Simulation summary

CdMg₂S₄Zn [#99]
functional: PBE+D2
theoretical direct gap E_g,dir: 1.391 eV

CaAl2HfO6 [R32], at 5 GPa
functional: HSE06@PBE
theoretical direct gap E_g,dir: 5.914 eV

Ge₃Pt₅Si₂Ti₅ [#160], +2.4% (0001) biaxial strain, out-of-plane dimension fixed
functional: PBEsol
theoretical direct gap E_g,dir: 1.199 eV

CdMgSSe [#156], -2.4% (101̄0) biaxial strain
functional: GW (G0W0 from PBE)
theoretical direct gap E_g,dir: 2.336 eV

GeN₄SiZn₂ [#7], +1% (100) biaxial strain, out-of-plane dimension fixed
functional: HSE06@PBE
theoretical direct gap E_g,dir: 3.756 eV

ordered SnS₁.₅Se₀.₅ [#156], +1% (0001) biaxial strain
functional: PBE0@PBE
theoretical direct gap E_g,dir: 2.476 eV

ordered Si₀.₅Ge₀.₅ [#164]
functional: HSE03
theoretical direct gap E_g,dir: 0.638 eV

PbSrTi2O6 [P4mm]
functional: PBE
theoretical direct gap E_g,dir: 2.438 eV

CdO₈W₂Zn [#3], -3% (001) biaxial strain
functional: PBE0@PBE
theoretical direct gap E_g,dir: 5.368 eV

AlAs₂Ga₂P [#156], +1.2% axial strain in the [0001] direction
functional: PBE
theoretical direct gap E_g,dir: 0.726 eV

NaIO2Cl2 [Cmcm]
functional: HSE06@PBE
theoretical direct gap E_g,dir: 4.109 eV

orthorhombic InLiS₂
functional: r2SCAN
theoretical direct gap E_g,dir: 2.761 eV
expt.: band gap 3.57 eV (orthorhombic)